{"formula": "ZrHfO4", "sg": "Pc", "case": "pair made of W incorporated on the Hf sublattice and H in an interstitial position, polar orthorhombic phase, Hf and Zr in alternate (001) planes, charge -2, spin 1/2, about C1 symmetry, nucleus: O with 2 Zr at 2.03 to 2.15 Å and 1 Hf at 2.12 Å, 3.25 Å from the atom with the most spin", "xc": "PBEsol on HSE06 geometries", "isotropic ¹⁷O hyperfine coupling a [MHz]": -6.55, "axial ¹⁷O hyperfine coupling b (A∥ = a + 2b) [MHz]": -1.51, "quadrupole coupling eQVzz/h of ¹⁷O [MHz]": 1.57, "net spin on the atom (in its Voronoi cell) [electrons]": 0.016}
{"formula": "monoclinic HfO2", "sg": "P21/c", "case": "Os on Hf's site, charge +3, spin 1/2, about C1 symmetry, nucleus: O with 1 Os at 1.96 Å and 2 Hf at 2.14 to 2.16 Å, 1.96 Å from the atom with the most spin", "xc": "DD-PBE0 on HSE06 geometries", "isotropic ¹⁷O hyperfine coupling a [MHz]": -1.39, "axial ¹⁷O hyperfine coupling b (A∥ = a + 2b) [MHz]": -6.07, "quadrupole coupling eQVzz/h of ¹⁷O [MHz]": -6.98, "net spin on the atom (in its Voronoi cell) [electrons]": 0.022}